Computed values

At the r²SCAN level, monoclinic Nb$_2$Sr$_2$SiO$_7$ (P2$_1$) shows a cell volume per atom of 13.6 Å3/atom. At the r²SCAN level, helium in an interstitial position in orthorhombic Ti$_4$Zr$_5$N$_{10}$ (Cmc2$_1$) shows a change in total magnetization of the cell upon insertion of one He atom of 0.00 μB. At the HSE level, trigonal TiSi$_{10}$P$_{12}$ (P3m1) shows a calculated band gap E$_g$ of 0.41 eV. At the r²SCAN+rVV10 level, monoclinic BiBa$_3$O$_5$ (Cm) shows a ρ of 6.90 g/cc, a formation energy ΔE$_{cp}$ relative to the most competing phases of 20 meV/atom and a cohesive energy (E$_{coh}$) of 5.01 eV atom⁻¹.